Simulation summary

crystal; space group; system; theory; remark; result
InGaZnO4; P2/m; N_{O}-W_{In}, an ordered alloy; PBE0; "N_O–W_In(+7) has rearranged away from the named sites; N_O–W_In(+7) may not be converged; N_O(+4) may not be converged; W_In(+3) may not be converged"; complex binding energy ((N_{O}-W_{In})^••••••• from N_{O}^•••• + W_{In}^•••, positive if bound) -2.42 eV
BN; F-43m; S_{N}-V_{B}; r²SCAN; -; transition level ε(−1/−2) measured from the VBM 2.88 eV
AgCd2GaS4; I-42m; Yb on Cd's site, in the growth that favours it most; r2SCAN with HSE06 band edges; -; defect formation energy at mid-gap 0.87 eV
Cu2InAlS4; I-4; Cu vacancy, site 2c at 0 0.5 0.25; r2SCAN with HSE06 band edges; -; "acceptor ionization energy (0/−1) 0.14 eV; transition level ε(0/−1) measured down from the CBM 1.92 eV"